Computed values

GeSi₅ (P3m1, trigonal) (+1.5% biaxial strain in the (0001) plane) was studied in Tersoff (force field), where its min. optical phonon freq. at Γ (imag. as negative) equals 113.9 1/cm.

Within PBEsol, rutile-type WO₂ (remark: doubtful) is found to have a min. optical phonon freq. at Γ (imag. as negative) of 139.2 1/cm.

Experimentally, K3NaCr2O8 (P-3m1) has a refractive index of 1.736 (at 589 nm, greatest principal value). K₃NaCr₂O₈ (P3̄m1, trigonal) was studied in PBEsol, where its min. optical phonon freq. at Γ (imag. as negative) equals 17.69 1/cm, its one-third of the trace of the high-frequency dielectric tensor equals 2.849, its isotropically averaged refractive index n(λ → ∞) equals 1.688 and its signed birefringence (nε − nω) equals 0.012.

1T-IrTe₂ (+3% biaxial strain in the (0001) plane) was studied in optB88-vdW, where its min. optical phonon freq. at Γ (imag. as negative) equals 101.1 1/cm.

Within LDA, GaInN2 (P3m1) is found to have a min. optical phonon freq. at Γ (imag. as negative) of 66.03 1/cm.

Cd₅ZnS₆ (P3m1, trigonal) was studied in PBEsol, where its min. optical phonon freq. at Γ (imag. as negative) equals 26.62 1/cm.

Cu₃TeS₃Cl (R3m, rhombohedral) (+1% biaxial strain in the (11-20) plane, other dimensions held) was studied in PBE, where its min. optical phonon freq. at Γ (imag. as negative) equals 53.76 1/cm.

A sheet of WSSe was studied in PBEsol, where its min. optical phonon freq. at Γ (imag. as negative) equals 202.4 1/cm.

TlAuBi2 (P4/mmm) was studied in SevenNet-0 (machine-learned potential) (remark: doubtful: it relaxed to a cell whose proportions differ from the given one's by over 8%), where its min. optical phonon freq. at Γ (imag. as negative) equals -52.76 1/cm.

Cd₂SeTe (R3m, rhombohedral) (+1.5% biaxial strain in the (0001) plane) was studied in vdW-DF2, where its min. optical phonon freq. at Γ (imag. as negative) equals 27.33 1/cm.

FeCo₂Pd₄ (R3̄m, rhombohedral) was studied in EAM (force field), where its min. optical phonon freq. at Γ (imag. as negative) equals 45.26 1/cm.

Within PET-OMAD-S (machine-learned potential), Ti₈Mo₄CN₃ (P3̄m1, trigonal) is found to have a min. optical phonon freq. at Γ (imag. as negative) of -67.18 1/cm.

In₂GaAlP₄ (R3m, rhombohedral) (at 1 GPa) was studied in PBEsol, where its min. optical phonon freq. at Γ (imag. as negative) equals 44.26 1/cm.

InAlAsBi (Pm, monoclinic) (on the lattice of InAlAsSb) was studied in PBE, where its min. optical phonon freq. at Γ (imag. as negative) equals 24.06 1/cm.

Within PBEsol, rutile TiO₂ (P4₂/mnm, tetragonal) (-0.75% biaxial strain in the (001) plane) is found to have a min. optical phonon freq. at Γ (imag. as negative) of 91.81 1/cm.

Within PET-MAD-S 1.6 (machine-learned potential), W2Mo (P-3m1) (-1.5% biaxial strain in the (0001) plane) is found to have a min. optical phonon freq. at Γ (imag. as negative) of 165.8 1/cm.

Mg2C2O3Se3 (C2) was studied in PBE, where its min. optical phonon freq. at Γ (imag. as negative) equals 35.07 1/cm, its one-third of the trace of the high-frequency dielectric tensor equals 3.842 and its isotropically averaged refractive index n(λ → ∞) equals 1.960.

Within PET-OMAD-S (machine-learned potential), CsBa₂Br₅ (I4/mcm, tetragonal) is found to have a min. optical phonon freq. at Γ (imag. as negative) of 30.05 1/cm.

wurtzite GaN (+1% biaxial strain in the (0001) plane) was studied in PBEsol, where its min. optical phonon freq. at Γ (imag. as negative) equals 139.6 1/cm.

A two-dimensional (2D) nanosheet of MoSSe (+1% biaxial strain in its plane) was studied in Stillinger-Weber (force field), where its min. optical phonon freq. at Γ (imag. as negative) equals 201.3 1/cm.

Mg₂SnSiN₄ (I4̄, tetragonal) (+1.5% uniaxial strain along [100], other dimensions held) was studied in PET-OMat-S+D3(BJ) (machine-learned potential), where its min. optical phonon freq. at Γ (imag. as negative) equals 220.5 1/cm.

NiCuAl₂ (P4/mmm, tetragonal) (+2.4% biaxial strain in the (001) plane) was studied in MACE-MPA-0 (machine-learned potential), where its min. optical phonon freq. at Γ (imag. as negative) equals 132.5 1/cm.

Within PET-OMat-S (machine-learned potential), RuNiGa2 (P4/mmm) is found to have a min. optical phonon freq. at Γ (imag. as negative) of 114.5 1/cm.

Within MACE-MPA-0 (machine-learned potential), Sr₂NbSnO₆ (P4/mmm, tetragonal) is found to have a min. optical phonon freq. at Γ (imag. as negative) of -140.7 1/cm.